[RPBE] interfacial diffusion of N at the Cu(111)/Ti(0001) coincidence interface, matched at 4:3 surface cells, rotated by 30°, Ti strained by -0.6% and -0.6% (remark: the same calculation in r2SCAN missed its lab check; an idealized interface; metastable, as the host can rebuild around the defect; the defect probably lies lower away from the interface): Q along [-101] (formation + migration) = 0.29 eV, Q along [1-21] (formation + migration) = 0.29 eV, minimum activation energy over directions, referenced to bulk diffusion = -0.57 eV, lowest grain-boundary diffusion activation energy relative to bulk, including the segregation energy = -4.36 eV
[r2SCAN] glassy Ga2O3, O atom (bonded to 3 Ga; 3.21 Å from the defect) at an O vacancy (charge +2; the missing O was bonded to 2 Ga; nearest metals Ga at 2.5 Å, Ga at 2.9 Å, Ga at 3.2 Å, Ga at 3.4 Å and Ga at 3.6 Å) (remark: not checked against measurements; a learned potential made the glass; includes a lasting rearrangement of the glass; without the cell's charged background, about 0.2 eV higher per unit of positive charge; with the core hole its sign may differ): initial-state O 1s binding energy relative to the average for oxygen in the defect-free film = 0.31 eV, ΔEB(O 1s, initial state) with respect to the same site in the defect-free cell = 0.44 eV
[r2SCAN+rVV10] perovskite-phase GdScO3, (110) film at -2% biaxial strain, space group Pnma, pseudocubic axes a ≤ b (remark: not checked against measurements): a-axis length = 3.974 Å, lattice parameter b = 3.974 Å, unit-cell dimension c = 3.870 Å, unit-cell volume per formula unit (V/Z) = 61.03 Å³, average cation–anion–cation bond angle between linked octahedra = 141.1 deg, max. cell-angle deviation from 90° = 2.9 deg
[HSE06 on r2SCAN geometries] amorphous InGaO_x (In/Ga = 1/5), O atom (bonded to 3 Ga; 3.87 Å from the defect) at an O vacancy holding one H (charge -1; as H on metal; the missing O was bonded to 3 Ga; nearest metals Ga at 2.0 Å, Ga at 2.2 Å, Ga at 2.2 Å, Ga at 3.4 Å and In at 3.5 Å) (remark: such values missed their lab check; a learned potential made the glass; it may ionize in a larger cell; metals trap two of the electrons, and in HSE06 such forms are almost never as stable as charge +1): ¹⁷O quadrupole coupling constant (C_Q) = 6.10 MHz
[r2SCAN with a full core hole] a-InGaZnO4 obtained at a quenching rate of 270 K ps⁻¹, O atom (neighbours Zn at 1.87 Å (which has 3 O), Ga at 1.94 Å (5 O), In at 2.18 Å (6 O), Ga at 2.20 Å (5 O); 2.79 Å from the defect) at an O vacancy (charge +2; the missing O was bonded to 1 Ga and 2 Zn; nearest metals Zn at 2.2 Å, Zn at 2.4 Å, Ga at 2.5 Å, Ga at 2.7 Å and Ga at 2.7 Å), 1 eV broadening, energy scale calibrated to ZnO's measured peak (remark: such values missed their lab check; a learned potential made the glass; includes a lasting rearrangement of the glass): O K-edge absorption threshold (taken at a cross-section of 0.25 Mb) = 532.28 eV, O K-edge XAS centroid (528–548 eV) = 538.44 eV, position of the 1st of 2 absorption peaks at the O K edge = 534.9 eV, absorption peak position E_peak at the O K edge (peak 2 of 2) = 542.0 eV
[HSE06] nitrogen vacancy near the Si3N4/Si(001) interface, 0.3 Å into the amorphous Si3N4 from interface 1 (remark: one site in one model; a nearby site is lower; a lower state of another sort isn't counted; the carrier is trapped on other atoms nearby; the defect moves or rebonds away from this site; this method missed its lab check): Et − Ev (+1/0), Si = 0.00 eV
[r2SCAN+rVV10//rev-vdW-DF2] the sublimation Fe2(ptac)4(OEt)2(s) → Fe2(ptac)4(OEt)2(g), molecular crystal, space group P-1, 1 formula unit per primitive cell (remark: the same calculation in rev-vdW-DF2 missed its lab check on differences between like compounds): static energy of sublimation ΔE_sub, phonons and molecular vibrations excluded = 193.7 kJ mol⁻¹, enthalpy of sublimation at 298 K, estimated as the static sublimation energy minus 2RT = 188.7 kJ mol⁻¹
[HSE06 on r2SCAN geometries] a-InGaZnO (In:Ga:Zn = 2:1:3), Ga atom (bonded to 4 O; 3.85 Å from the defect) at an O vacancy (charge 0; the missing O was bonded to 2 In and 1 Zn; nearest metals In at 1.7 Å, In at 2.2 Å, Zn at 2.4 Å, In at 3.0 Å and In at 3.1 Å) (remark: such values missed their lab check; a learned potential made the glass): gallium-71 quadrupolar coupling C_Q = 12.1 MHz
[r2SCAN+rVV10 on rescaled PBEsol geometries] cobalt metal (Fm-3m), Al impurity on the (111) surface, unreconstructed, with the B step (close-packed, with a triangular microfacet), on the vicinal (332) surface with terraces 11.3 Å wide, one Al per 7.3 Å of step, with Al in place of a top-layer Co atom in the terrace's middle: μ(Al) = 0.1 Bohr magnetons
[rev-vdW-DF2] surface step AlH(N(CH3)3)* → AlH* + N(CH3)3* on the Al/Ru-terminated RuAl(110) surface (remark: this method puts whole depositions too far uphill): reaction energy at infinite separation of the adsorbed species = 0.41 eV
[LAK on r2SCAN geometries] Pb-doped ZnO (P63mc, 2.78% of Zn sites substituted, 1.2×10²¹ cm⁻³), periodic array of neutral dopants, at the undoped r2SCAN lattice, no spin-orbit coupling (remark: not checked against measurements): calculated average position of the impurity-derived gap band with respect to the valence band top = 0.56 eV, calculated bottom of the impurity band in the band gap, measured from the valence band maximum = 0.28 eV, calculated highest energy of the in-gap dopant band relative to the VB edge = 0.61 eV, occupancy of the in-gap impurity band = 100 %, percentage lead character of the dopant-induced band in the gap = 22 %, in-gap IB weight on the NN atoms of Pb = 55 %
[r2SCAN] monoclinic hafnium(IV) oxide, Zr_Hf-Mg_Hf associate, charge 0 (remark: such values missed their lab check): initial-state ΔEB(O 1s), defective minus perfect crystal, for a single atom 3.1 Å from the defect centre (lower signed value of 2 site types there) = -0.39 eV, initial-state chemical shift of the oxygen 1s binding energy, referenced to the perfect lattice, for the atom with the higher value of 2 distinct kinds lying 3.1 Å from the centre of the defect = 0.15 eV, initial-state ΔBE(O 1s) vs. defect-free crystal (single atom at r = 3.4 Å from defect center) = -0.47 eV, initial-state ΔBE(O 1s) vs. defect-free crystal (single atom at r = 3.5 Å from defect center) = -0.07 eV, initial-state ΔBE(O 1s) vs. defect-free crystal (single atom at r = 3.7 Å from defect center) = 0.22 eV, initial-state ΔEB(O 1s), defective minus perfect crystal, for a single atom 3.8 Å from the defect centre (lower signed value of 2 site types there) = -0.19 eV